* Zr3Pt2CuAl3 (P-62m): r2SCAN resistivity times mean free path along worst axis 65.8 ×10⁻¹⁶ Ω m²
* Ag2Pt2O7 (Fd-3m): r2SCAN plasma frequency 1.56 eV, rms Fermi velocity 2.08 ×10⁵ m/s, resistivity times mean free path 46.0 ×10⁻¹⁶ Ω m², spin polarisation of current -65 %